Simulation summary

At the PBEsol on r2SCAN geometries level, Os dissolved in rhenium (Re) (P6_3/mmc) (remark: the same calculation in r2SCAN missed its lab check on differences between solutes) shows an equilibrium activation enthalpy of vacancy-assisted diffusion, with its most stable site as the zero of energy of 5.78 eV.
According to PBEsol on r2SCAN geometries, Li dissolved in zirconium (Zr) (P6_3/mmc) (remark: the same calculation in r2SCAN missed its lab check on differences between solutes) has an equilibrium activation enthalpy of vacancy-assisted diffusion, with its most stable site as the zero of energy of 2.66 eV.
According to RPBE on r2SCAN geometries, Sb dissolved in tantalum (Ta) (Im-3m) (remark: the same calculation in r2SCAN missed its lab check on differences between solutes) has an equilibrium activation enthalpy of vacancy-assisted diffusion, with its most stable site as the zero of energy of 3.43 eV.
According to r2SCAN, dissolved Rh in Au (Fm-3m) (remark: this method missed its lab check on differences between solutes) has an equilibrium activation enthalpy of vacancy-assisted diffusion, with its most stable site as the zero of energy of 1.77 eV.
According to RPBE on r2SCAN geometries, dissolved Ru in Ag (Fm-3m) (remark: the same calculation in r2SCAN missed its lab check on differences between solutes) has an equilibrium activation enthalpy of vacancy-assisted diffusion, with its most stable site as the zero of energy of 1.72 eV.
At the RPBE on r2SCAN geometries level, Pd dissolved in osmium (Os) (P6_3/mmc) (remark: the same calculation in r2SCAN missed its lab check on differences between solutes) shows an equilibrium activation enthalpy of vacancy-assisted diffusion, with its most stable site as the zero of energy of 5.67 eV.
At the optB86b-vdW on r2SCAN geometries level, Sn dissolved in hafnium (Hf) (P6_3/mmc) (remark: the same calculation in r2SCAN missed its lab check on differences between solutes) shows an equilibrium activation enthalpy of vacancy-assisted diffusion, with its most stable site as the zero of energy of 3.13 eV.
At the r2SCAN level, Y dissolved in ruthenium (Ru) (P6_3/mmc) (remark: this method missed its lab check on differences between solutes) shows an equilibrium activation enthalpy of vacancy-assisted diffusion, with its most stable site as the zero of energy of 4.25 eV.